monoclinic KAlSeTe in P2_1, no. 4 by DFT (r2SCAN) → conduction-band effective mass 0.30 m₀